| Compound | Space group | Case | Functional | Remark | Formation energy for EF in the middle of the band gap [eV] | Favoured charge state with the Fermi energy at the middle of the band gap [e] |
|---|---|---|---|---|---|---|
| zincblende GeSi | F-43m | Pd_Si, with the pure elements as reservoirs | rev-vdW-DF2 with HSE06 band edges | not checked against measurements | 0.96 | 0.00 |
| ferroelectric TaLiO3 | - | Cl_O, with the pure elements as reservoirs | r²SCAN with HSE06 band edges | not converged with the cell's size; not checked against measurements | 2.28 | 1 |
| tetragonal ZrO2 | - | Mg_i, with the pure elements as reservoirs | rev-vdW-DF2 with HSE06 band edges | a lower state may be missing; not checked against measurements | -0.25 | 2 |
| tetragonal MgF2 | - | Al_Mg, with the pure elements as reservoirs | r²SCAN with HSE06 band edges | not checked against measurements | -0.37 | 1 |